First-principles data

At the B2GP-PLYP-D3(BJ)//ωB97X-D3(BJ) level, the process e⁻ + Ru(NH2)3 → Ru(NH2)2⁻ + NH2 (DEA, gas phase) (remark: not checked against measurements; a structure keeps a stray imaginary mode) shows a thermodynamic energy threshold E_thr at 0 K of 2.18 eV. According to ωB97M-V//ωB97X-D3(BJ), the gas-phase ion-pair formation e⁻ + Ga(CH2SiMe3)Cl2 → Ga(CH2SiMe3)Cl⁺ + Cl⁻ + e⁻ (remark: not checked against measurements) has a thermodynamic energy threshold E_thr at 0 K of 7.35 eV. According to B2GP-PLYP-D3(BJ)//ωB97X-D3(BJ), the gas-phase dissociative ionization e⁻ + SnMe(NMe2) → Sn(NMe2)⁺ + CH3 + 2 e⁻ (remark: not checked against measurements) has a thermodynamic energy threshold E_thr at 0 K of 8.63 eV. According to ωB97M-V//ωB97X-D3(BJ), the gas-phase dissociative ionization e⁻ + AlMe2(CH2SiMe3) → AlMe2 + CH2SiMe3⁺ (rearranged) + 2 e⁻ (remark: not checked against measurements) has a thermodynamic energy threshold E_thr at 0 K of 10.06 eV. At the PBE0-D3(BJ)//ωB97X-D3(BJ) level, the gas-phase ion-pair formation e⁻ + SiHEt2 → SiHEt⁻ + C2H5⁺ + e⁻ (remark: not checked against measurements) shows a thermodynamic energy threshold E_thr at 0 K of 9.93 eV. At the CCSD(T)//ωB97X-D3(BJ) level, the reaction P(NH2)3(g) + e⁻ → P(NH2)2(g) + NH2⁻(g) (remark: not checked against measurements) shows a thermodynamic energy threshold E_thr at 0 K of 2.79 eV. At the PBE0-D3(BJ)//ωB97X-D3(BJ) level, the gas-phase dissociative electron attachment e⁻ + Ru(PhEt)(C4H6) → Ru(PhEt)⁻ + 1,3-C4H6 (PhEt: ethylbenzene, ligand: butadiene) (remark: not checked against measurements) shows a thermodynamic energy threshold E_thr at 0 K of 3.09 eV. According to r²SCAN-D4//ωB97X-D3(BJ), gas-phase OH⁺ formation via e⁻ + InF(OH) → InF + OH⁺ + 2e⁻ (remark: not checked against measurements) has a thermodynamic energy threshold E_thr at 0 K of 14.63 eV.